| crystal | symmetry | system | theory | result | experiment |
|---|---|---|---|---|---|
| NiPtIr2Si4 | Pm | (001) plane strained biaxially by -2% | PET-OMat-S (machine-learned potential) | energy relative to the unstrained cell 11.66 meV/atom; mean in-plane stress, positive in tension -6.749 GPa | - |
| PtCoFe | I4mm | - | DFT-PBEsol | volume 12.4 Å³/atom | - |
| HfTe2 | - | sheet | DFT-PBE | work function 4.74 eV | - |
| WReMoNbS8 | Pmm2 | (010) plane strained biaxially by +2% | PBE+D3(BJ) | density of states within about 0.4 eV of the Fermi level 0.342 states/eV per atom; energy relative to the unstrained cell 9.295 meV/atom; mean in-plane stress, positive in tension 4.497 GPa | - |
| FeHgLi2F7 | Imma | - | PBE+U | lattice constant a 7.202 Å; lattice constant b 11.01 Å; lattice constant c 7.074 Å | - |
| Al4Se3S | P3m1 | constrained to the Ga4Se3S lattice | DFT-HSE06 | calculated smallest direct gap 2.587 eV | - |
| AuCaAs | P63/mmc | - | HSEsol | calculated band gap 0.00 eV | - |
| B1 MgO | - | - | GW (G0W0 from PBE) | calculated smallest direct gap 7.178 eV | band gap = 7.8 eV (direct) |
| fcc Ir | - | - | CHGNet 0.3.0 (machine-learned potential) | bulk modulus 350 GPa | bulk modulus = 355 GPa (fcc) |
| CrWO6 | Pmm2 | - | DFT-PBEsol | density 5.173 g/cm³; mean distance to the nearest neighbour 1.739 Å; lattice constant a 3.652 Å; lattice constant b 7.196 Å; lattice constant c 4.053 Å; mean distance from the Cr site to its 5 nearest neighbours 1.764 Å | - |
| Al2SrSi2 | P-3m1 | at 3 GPa | AM05 | volume 21.2 Å³/atom | - |
| LiZn | Fd-3m | - | PET-OMat-S (machine-learned potential) | bulk modulus 40 GPa | - |
| Pb3SeTe2 | P-6m2 | constrained to the Ca3SeTe2 lattice | PET-OMat-S (machine-learned potential) | shear modulus (Hill average) 16.36 GPa; Young's modulus (Hill average) 44.74 GPa; elastic constant C11 62.48 GPa; elastic constant C12 47.41 GPa; elastic constant C13 51.90 GPa; elastic constant C33 91.95 GPa | - |
| Sn3S5Se | Cm | - | PBE+D3(BJ) | lattice constant a 13.34 Å; lattice constant b 3.699 Å; lattice constant c 8.667 Å; density 4.760 g/cm³; mean distance to the nearest neighbour 2.593 Å; β of the conventional cell 103.8 ° | - |
| CaHF | F-43m | - | HSE06@PBE | calculated band gap 6.21 eV | - |
| ZrSSe | C2/m | constrained to the SnSSe lattice | r2SCAN+D3(BJ) | mean distance to the nearest neighbour 2.608 Å; mean distance from the Zr site to its 6 nearest neighbours 2.631 Å | - |